DFT results

Calculations on tetragonal MgMn₂Au₃ (P4/mmm) with SevenNet-l3i5 (machine-learned potential) (remark: not the ground state; doubtful: it relaxed to a cell whose proportions differ from the given one's by over 8%) yield a volume of 17.4 Å3/atom.
With r2SCAN+rVV10, we obtain for monoclinic LaCN₂I (P2₁/m) an E_form of -1.26 eV per atom.
Calculations on cubic CaMgIn₂ (Fm3̄m) with r2SCANh yield a volume of 25.2 Å3/atom.
With HSE12s, we obtain for tetragonal MgPtPd₂ (P4/mmm) (+2% isotropic strain within the (001) plane) a volume of 15.3 Å3/atom.
Calculations on RbCaCO3F (P-6m2) (on the lattice of RbSrCO3F) with PBEsol yield a static dielectric constant ε_0 of 13.7.
Calculations on Cs2CuAuBr6 (I4/mmm) with PBEsol yield a volume of 31.2 Å3/atom.
With r2SCAN, we obtain for Cu2MgSnS2Se2 (C2) an E_form of -0.68 eV per atom.
With DD-r2SCANH, we obtain for tetragonal Na₂CdSnSe₄ (I4̄) (using the Na₂CdSnS₄ cell parameters) a calculated direct gap E_g,dir of 3.213 eV.
Calculations on orthorhombic ZrSn₂ (Fddd) with SCAN yield an E_form of -0.51 eV per atom.
Calculations on monoclinic Ba₄As₂ClBr (P2/m) (using the Sr₄As₂ClBr cell parameters) with PBEsol (remark: without LO-TO splitting) yield a highest Γ-point phonon frequency of 172 1/cm.
Calculations on Rh3CuAl4 (P4/mmm) with r2SCAN+SOC yield an electronic density of states near the Fermi level (within about 0.2 eV) of 0.213 states/eV per atom.
Calculations on tetragonal CuAgHgSnS₄ (I4̄) (+0.75% isotropic strain within the (001) plane) with r2SCAN yield a calculated band gap of 0.00 eV.
With HSE06+BSE, we obtain for orthorhombic AlBN₂ (Pmn2₁) ((001) plane strained biaxially by -1.5%, remaining dimensions unchanged) an E_b^exc of the direct-exciton ground state of 0.373 eV and an index of refraction at 589 nm (excitons included) of 2.183.
Calculations on trigonal Zr₃S₂Se₄ (P3m1) (using the Ti₃S₂Se₄ cell parameters) with r2SCAN+D3(BJ) yield a mean nearest-neighbor separation of 2.575 angstrom and a mean distance between the zirconium site and the 6 closest atoms of 2.590 angstrom.
With PET-OMat-S (machine-learned potential), we obtain for CsCl-type RhIn ((110) plane strained biaxially by +1.6%, remaining dimensions unchanged) (remark: without LO-TO splitting) a highest Γ-point phonon frequency of 156 1/cm.
Calculations on MgTiCu2 (P4/mmm) with PBEsol yield a bulk modulus K of 98 GPa.